compound & symmetry & case & method & remark & result & lab value \\
\hline
sulvanite Cu$_{3}$VS$_{4}$ & P-43m, cubic & - & r2SCANh & - & theoretical minimum direct band gap 2.20 eV; density ρ 3.91 g cm⁻³; energy above the convex hull of competing phases -114 meV atom⁻¹ & density = 4 g/cm³ (sulvanite, specific gravity) \\
CaMgHf₂O₆ & P4₂/nmc & - & r2SCAN meta-GGA & - & G 106 GPa; elastic modulus 267 GPa & - \\
Mn2Sb2O7 & Fd-3m & - & r2SCAN+U & - & largest atomic magnetic moment 4.31 μ_B; saturation magnetic polarisation J$_{s}$ 0.00 T; min(E$_{non}$-FM) − E$_{FM}$ -5 meV per magnetic atom & - \\
cubic LiCaPtIn & F-43m, cubic & - & r2SCAN meta-GGA & - & bulk elastic modulus 71 GPa & - \\
trigonal Hg$_{2}$GeI$_{6}$ & P-3m1, trigonal & - & r2SCAN+D4 & - & theoretical band gap E$_{g}$ 1.20 eV & - \\
B2 LuIr & - & - & r2SCAN meta-GGA & - & formation energy per atom -1.01 eV atom⁻¹ & formation enthalpy = -171 kJ/mol (298 K, high temperature calorimetry) \\
tetragonal NaCu$_{9}$ & P4/nmm, tetragonal & - & r2SCAN meta-GGA & - & magnetization M 0.00 μB/atom & - \\
rhombohedral H$_{2}$Si$_{4}$C$_{4}$O & R-3m, rhombohedral & - & r2SCAN meta-GGA & - & bulk elastic modulus 71 GPa & - \\
Cs2Ni3In5 & P6/mmm & - & r2SCAN+rVV10 & - & cell volume per atom 34.3 A^3/atom & - \\
orthorhombic Ta$_{2}$NiTeSe$_{4}$ & Cmcm, orthorhombic & - & r2SCAN+rVV10 & - & magnetization M 0.00 μB/atom & - \\
Bi2V4O13 & Cmc21 & (100) surface & HSE06, as a correction to r2SCAN+rVV10 & - & ionisation potential at the HSE06 level 8.96 eV; HSE06 electron affinity of the most stable surface 6.60 eV & - \\
AgNiVO4 & P4122 & - & r2SCAN+rVV10 & the magnetic order is undecided & largest atomic magnetic moment 1.63 μ_B; saturation magnetic polarisation J$_{s}$ 0.30 T; min(E$_{non}$-FM) − E$_{FM}$ 0.0 meV per magnetic atom & - \\